crystal  symmetry  theory  remark  result
Nb4FeC2  Cmcm  r²SCAN  -  mean Bader charge (Nb) 1.23 e; mean Bader charge (Fe) -1.14 e; mean Bader charge (C) -1.89 e
LiGdPo2  R-3m, rhombohedral  r²SCAN+rVV10 shifted to the HSE06 gap  -  refractive index at long wavelengths 3.02; electronic permittivity 9.14; refractive index at 589 nm 3.79; birefringence at long wavelengths 0.171; birefringence at 589 nm 0.465; onset of direct absorption at 1 per μm 1.73 eV
Sc-Ag-Au-Al compound ScAgAu2Al2  P-3m1, trigonal  r²SCAN  -  colour CIELAB (L*) 80; colour CIELAB (a*) 0.00; colour CIELAB (b*) 6; colour CIELAB (C*) 6
CsBa(O2)2  I41/amd  HSE  -  sizes of the largest moments within atomic spheres (O) 0.18 μB
Y-Cu-In compound Y3Cu8In  R3m, rhombohedral  r²SCAN  -  volume 16 Å³ per atom
SrMg2Pt4Ge4 (strontium magnesium platinum germanide)  I-42m, tetragonal  r²SCAN  -  states at Fermi level with spin-orbit coupling 0.31 per eV per atom
C20H13ClS  P-1, triclinic  r²SCAN+rVV10  -  electron mass (at 22° from a) 1.6 m_e; electron mass (at 8° from [101]) 3.3 m_e; electron mass (at 9° from the normal to the ac plane) 8.2 m_e
La-Ru-Ga compound LaRuGa3  Pm-3m, cubic  r²SCAN  -  reflectance (450 nm) 50 %; reflectance (550 nm) 54 %; reflectance (633 nm) 53 %; reflectance (650 nm) 52 %
ScHfAu4  P4/mmm  r²SCAN  -  volume 18 Å³ per atom
Fe-Co-Ga compound Fe5Co6Ga  Immm, orthorhombic  r²SCAN  metallic, and in good metals electrons carry most of the heat  bulk over shear modulus 1.73; longitudinal sound speed 6.51 km/s; transverse sound speed 3.72 km/s; mean sound speed 4.13 km/s; Debye temperature 546 K; minimum lattice thermal conductivity 1.5 W/(m K)
FrGa(SO4)2  P-3, trigonal  r²SCAN  -  electrons per atom (filled shells, O 2p) 4.9; band centre from the valence band top (filled shells, O 2p) -2.73 eV
PaCuGe (protactinium copper germanide)  P-6m2, hexagonal  r²SCAN  -  nearest neighbours (Cu–Ge) 2.36 Å; nearest neighbours (Pa–Cu) 3.07 Å
Ba2Ni3Fe8Sb2O22  C2/m  r²SCAN+U  -  calculated band gap 0.8 eV
Y-Au-Bi compound Y3Au3Bi4  I-43d, cubic  r²SCAN+rVV10 shifted to the HSE06 gap  -  refractive index at long wavelengths 5.22; electronic permittivity 27.2; refractive index at 589 nm 4.60; onset of direct absorption at 1 per μm 1.06 eV; calculated onset above band gap 0.31 eV; onset of direct absorption at 10 per μm 1.18 eV
VNiGa  P-62m  r²SCAN  -  net magnetic moment 0.0 μB per atom
Ti3PtN (titanium platinum nitride)  Cmcm, orthorhombic  r²SCAN  -  mean Bader charge (Ti) 1.40 e; mean Bader charge (Pt) -2.26 e; mean Bader charge (N) -1.92 e